Computed values

- Ag2HfCl6 (R-3): HSE06+D3 net magnetic moment μ 0.00 Bohr magnetons per atom